Calculated properties

B3LYP-D4/C-PCM gives the aqueous species GeH(OH)2–GeH3 (unreacted, with the bond to be attacked shown as a dash) a Ge-Ge distance (bond to the leaving group) of 2.439 Å.

B3LYP-D4/C-PCM predicts that the second transition state in the aqueous cleavage of the Ge-Ge bond of Ge(GeH3)(OH)2-GeH3 (a cluster model of germanium) by HF with HCl (3 further explicit waters, etchant at 1 mol/L, its parts already together, associative path; at this point: Ge-Ge breaks and 2 H transfers) has a Ge-Ge distance (bond to the leaving group) of 3.593 Å and a magnitude of the imaginary frequency of 42 cm-1.

B3LYP-D4/C-PCM gives the second transition state in the aqueous cleavage of the Ge-Ge bond of Ge(GeH3)2F-GeH3 (a cluster model of germanium) by F⁻ (3 further explicit waters, etchant at 1 mol/L, associative path; at this point: Ge-O forms and Ge-Ge breaks) (remark: the vibrations don't confirm a saddle) a Ge-Ge distance (bond to the leaving group) of 3.412 Å, a magnitude of the imaginary frequency of 20 cm-1, a Ge-O distance (forming bond) of 2.830 Å and an angle between the forming bond and the bond to the leaving group of 104 degrees.

B3LYP-D4/C-PCM gives the intermediate in the aqueous oxidation of the Ge-Ge bond of Ge(GeH3)(SiH3)(OH)-GeH3 (a cluster model of SiGe) by H2O2 (3 further explicit waters, etchant at 1 mol/L, multistep oxidation; at this point: adduct) a Ge-Ge distance (bond to the leaving group) of 2.444 Å.

B3LYP-D4/C-PCM gives the first transition state in the aqueous oxidation of the Ge-Ge bond of Ge(GeH3)F2-GeH3 (a cluster model of germanium) by peracetic acid (3 further explicit waters, etchant at 1 mol/L, multistep oxidation; at this point: Ge-O forms and H transfer) a Ge-Ge distance (bond to the leaving group) of 2.451 Å, a magnitude of the imaginary frequency of 367 cm-1, a Ge-O distance (forming bond) of 2.268 Å and an angle between the forming bond and the bond to the leaving group of 84 degrees.

B3LYP-D4/C-PCM gives the second intermediate in the aqueous cleavage of the Ge-Ge bond of Ge(SiH3)2(OH)-GeH3 (a cluster model of SiGe) by HF2⁻ (3 further explicit waters, etchant at 1 mol/L, direct path with no adduct; at this point: with the bond broken and a new group on the center) a Ge-Ge distance (bond to the leaving group) of 4.998 Å.

B3LYP-D4/C-PCM predicts that the first intermediate in the aqueous cleavage of the Ge-Ge bond of Ge(SiH3)2(OH)-GeH3 (a cluster model of SiGe) by water (3 further explicit waters, in pure water, associative path; at this point: adduct) has a Ge-Ge distance (bond to the leaving group) of 2.627 Å.

B3LYP-D4/C-PCM gives the first transition state in the aqueous cleavage of the Ge-Ge bond of Ge(GeH3)(OH)2-GeH3 (a cluster model of germanium) by water (helped by HF) (3 further explicit waters, etchant at 1 mol/L, direct path with no adduct; at this point: Ge-O forms, Ge-Ge breaks and 3 H transfers) a Ge-Ge distance (bond to the leaving group) of 3.365 Å, a magnitude of the imaginary frequency of 80 cm-1, a Ge-O distance (forming bond) of 1.832 Å and an angle between the forming bond and the bond to the leaving group of 167 degrees.

B3LYP-D4/C-PCM gives the second transition state in the aqueous cleavage of the Ge-Ge bond of Ge(GeH3)(OH)2-GeH3 (a cluster model of germanium) by water (3 further explicit waters, in pure water, associative path; at this point: Ge-Ge breaks) a Ge-Ge distance (bond to the leaving group) of 3.338 Å and a magnitude of the imaginary frequency of 78 cm-1.

B3LYP-D4/C-PCM predicts that the second transition state in the aqueous cleavage of the Ge-Ge bond of Ge(GeH3)2(OH)-GeH3 (a cluster model of germanium) by water (3 further explicit waters, in pure water, direct path with no adduct; at this point: H transfer) has a Ge-Ge distance (bond to the leaving group) of 4.228 Å and a magnitude of the imaginary frequency of 664 cm-1.

B3LYP-D4/C-PCM predicts that the intermediate in the aqueous oxidation of the Ge-Ge bond of Ge(GeH3)(OH)2-GeH3 (a cluster model of germanium) by peracetic acid (3 further explicit waters, etchant at 1 mol/L, multistep oxidation; at this point: adduct) has a Ge-Ge distance (bond to the leaving group) of 2.448 Å.

B3LYP-D4/C-PCM predicts that the third transition state in the aqueous cleavage of the Ge-Ge bond of Ge(GeH3)(OH)2-GeH3 (a cluster model of germanium) by H3PO4 (3 further explicit waters, etchant at 1 mol/L, associative path; at this point: 2 H transfers) has a Ge-Ge distance (bond to the leaving group) of 4.150 Å and a magnitude of the imaginary frequency of 642 cm-1.

B3LYP-D4/C-PCM predicts that the first transition state in the aqueous cleavage of the Ge-Ge bond of Ge(GeH3)(SiH3)(OH)-GeH3 (a cluster model of SiGe) by OH⁻ (3 further explicit waters, etchant at 1 mol/L, associative path; at this point: Ge-O forms and H transfer) has a Ge-Ge distance (bond to the leaving group) of 2.441 Å, a magnitude of the imaginary frequency of 802 cm-1, a Ge-O distance (forming bond) of 2.765 Å and an angle between the forming bond and the bond to the leaving group of 78 degrees.

B3LYP-D4/C-PCM predicts that the second transition state in the aqueous cleavage of the Ge-Ge bond of Ge(GeH3)(OH)2-GeH3 (a cluster model of germanium) by NH3 (3 further explicit waters, etchant at 1 mol/L, direct path with no adduct; at this point: H transfer) has a Ge-Ge distance (bond to the leaving group) of 4.132 Å and a magnitude of the imaginary frequency of 1372 cm-1.

B3LYP-D4/C-PCM predicts that the first transition state in the aqueous cleavage of the Ge-Ge bond of Ge(OH)3-GeH3 (a cluster model of germanium) by HF2⁻ (3 further explicit waters, etchant at 1 mol/L, associative path; at this point: Ge-F forms) has a Ge-Ge distance (bond to the leaving group) of 2.428 Å, a magnitude of the imaginary frequency of 52 cm-1, a Ge-F distance (forming bond) of 2.640 Å and an angle between the forming bond and the bond to the leaving group of 78 degrees.

B3LYP-D4/C-PCM gives the third transition state in the aqueous cleavage of the Ge-Ge bond of GeH(GeH3)(OH)-GeH3 (a cluster model of germanium) by OH⁻ (3 further explicit waters, etchant at 1 mol/L, associative path; at this point: H transfer) a Ge-Ge distance (bond to the leaving group) of 4.181 Å and a magnitude of the imaginary frequency of 1321 cm-1.

B3LYP-D4/C-PCM gives the first transition state in the aqueous oxidation of the Ge-Ge bond of GeH2(OH)-GeH3 (a cluster model of germanium) by peracetic acid (3 further explicit waters, etchant at 1 mol/L, multistep oxidation; at this point: Ge-O forms and 4 H transfers) a Ge-Ge distance (bond to the leaving group) of 2.444 Å, a magnitude of the imaginary frequency of 417 cm-1, a Ge-O distance (forming bond) of 2.262 Å and an angle between the forming bond and the bond to the leaving group of 88 degrees.

B3LYP-D4/C-PCM gives the first intermediate in the aqueous cleavage of the Ge-Ge bond of Ge(OH)3-GeH3 (a cluster model of germanium) by water (3 further explicit waters, in pure water, associative path; at this point: adduct) a Ge-Ge distance (bond to the leaving group) of 2.444 Å.

B3LYP-D4/C-PCM predicts that the third intermediate in the aqueous cleavage of the Ge-Ge bond of GeHF2-GeH3 (a cluster model of germanium) by HF2⁻ (3 further explicit waters, etchant at 1 mol/L, associative path; at this point: with the bond broken and a new group on the center) has a Ge-Ge distance (bond to the leaving group) of 4.253 Å.

B3LYP-D4/C-PCM gives the first intermediate in the aqueous cleavage of the Ge-Ge bond of GeH(GeH3)F-GeH3 (a cluster model of germanium) by water (3 further explicit waters, in pure water, associative path; at this point: adduct) a Ge-Ge distance (bond to the leaving group) of 2.439 Å, a Ge-O distance (new bond) of 2.518 Å and an angle between the new bond and the bond to the leaving group of 85 degrees.

B3LYP-D4/C-PCM gives the second intermediate in the aqueous cleavage of the Ge-Ge bond of GeHF2-GeH3 (a cluster model of germanium) by F⁻ (3 further explicit waters, etchant at 1 mol/L, associative path; at this point: adduct) a Ge-Ge distance (bond to the leaving group) of 2.482 Å, a Ge-O distance (new bond) of 2.221 Å and an angle between the new bond and the bond to the leaving group of 91 degrees.

B3LYP-D4/C-PCM predicts that the first transition state in the aqueous cleavage of the Ge-Ge bond of GeH(GeH3)(SiH3)-GeH3 (a cluster model of SiGe) by water (3 further explicit waters, in pure water, direct path with no adduct; at this point: 2 Ge-O bonds form and Ge-Ge breaks) has a Ge-Ge distance (bond to the leaving group) of 3.991 Å and a magnitude of the imaginary frequency of 48 cm-1.

B3LYP-D4/C-PCM gives the intermediate in the aqueous cleavage of the Ge-Ge bond of Ge(GeH3)(OH)2-GeH3 (a cluster model of germanium) by two HF (3 further explicit waters, etchant at 1 mol/L, its parts already together, associative path; at this point: adduct) a Ge-Ge distance (bond to the leaving group) of 2.444 Å, a Ge-F distance (new bond) of 1.965 Å and an angle between the new bond and the bond to the leaving group of 91 degrees.

B3LYP-D4/C-PCM predicts that the second transition state in the aqueous cleavage of the Ge-Ge bond of Ge(GeH3)(OH)2-GeH3 (a cluster model of germanium) by F⁻ with NH4⁺ (3 further explicit waters, etchant at 1 mol/L, its parts already together, associative path; at this point: Ge-Ge breaks) has a Ge-Ge distance (bond to the leaving group) of 3.447 Å and a magnitude of the imaginary frequency of 66 cm-1.

B3LYP-D4/C-PCM gives the second intermediate in the aqueous cleavage of the Ge-Ge bond of GeH3-GeH3 (a cluster model of germanium) by F⁻ (3 further explicit waters, etchant at 1 mol/L, direct path with no adduct; at this point: with the bond broken and a new group on the center) a Ge-Ge distance (bond to the leaving group) of 4.344 Å.

B3LYP-D4/C-PCM gives the aqueous species Ge(GeH3)(SiH3)(OH)–GeH3 (unreacted, with the bond to be attacked shown as a dash) a Ge-Ge distance (bond to the leaving group) of 2.449 Å.

B3LYP-D4/C-PCM gives the third transition state in the aqueous cleavage of the Ge-Ge bond of Ge(GeH3)(OH)2-GeH3 (a cluster model of germanium) by OH⁻ (3 further explicit waters, etchant at 1 mol/L, associative path; at this point: H transfer) a Ge-Ge distance (bond to the leaving group) of 4.252 Å and a magnitude of the imaginary frequency of 1368 cm-1.

B3LYP-D4/C-PCM predicts that the second intermediate in the aqueous cleavage of the Ge-Ge bond of GeH2(GeH3)-GeH3 (a cluster model of germanium) by NH3 (3 further explicit waters, etchant at 1 mol/L, direct path with no adduct; at this point: with the bond broken and a new group on the center) has a Ge-Ge distance (bond to the leaving group) of 4.314 Å.

B3LYP-D4/C-PCM predicts that the intermediate in the aqueous cleavage of the Ge-Ge bond of Ge(GeH3)(OH)2-GeH3 (a cluster model of germanium) by HF2⁻ (3 further explicit waters, etchant at 1 mol/L, associative path; at this point: adduct) has a Ge-Ge distance (bond to the leaving group) of 2.445 Å, a Ge-F distance (new bond) of 2.029 Å and an angle between the new bond and the bond to the leaving group of 90 degrees.

B3LYP-D4/C-PCM gives the first transition state in the aqueous cleavage of the Ge-Ge bond of Ge(OGeH3)3-GeH3 (a cluster model of germanium under its native oxide) by OH⁻ (3 further explicit waters, etchant at 1 mol/L, associative path; at this point: Ge-O forms) a Ge-Ge distance (bond to the leaving group) of 2.420 Å, a magnitude of the imaginary frequency of 51 cm-1, a Ge-O distance (forming bond) of 2.861 Å and an angle between the forming bond and the bond to the leaving group of 71 degrees.

B3LYP-D4/C-PCM gives the intermediate in the aqueous oxidation of the Ge-Ge bond of Ge(GeH3)2F-GeH3 (a cluster model of germanium) by H2O2 (3 further explicit waters, etchant at 1 mol/L, multistep oxidation; at this point: adduct) a Ge-Ge distance (bond to the leaving group) of 2.442 Å, a Ge-O distance (new bond) of 2.175 Å and an angle between the new bond and the bond to the leaving group of 89 degrees.

B3LYP-D4/C-PCM gives the first intermediate in the aqueous cleavage of the Ge-Ge bond of GeH(GeH3)(OH)-GeH3 (a cluster model of germanium) by OH⁻ (3 further explicit waters, etchant at 1 mol/L, associative path; at this point: adduct) a Ge-Ge distance (bond to the leaving group) of 2.443 Å.